First-principles data

| formula | functional | adatom–Pt bond length (shortest) at the lowest-barrier diffusion transition state [Å] | adatom height at the transition state of the easiest hop, relative to the clean surface's outermost atom [Å] | Bader charge at the transition state of the lowest-barrier hop [e] | absolute Hirshfeld spin moment of the adatom at the saddle point of the easiest hop [μB] |
|---|---|---|---|---|---|
| a single Ru adatom on Pt(111) | r2SCAN+rVV10 | 2.42 | 1.80 | 0.54 | 2.87 |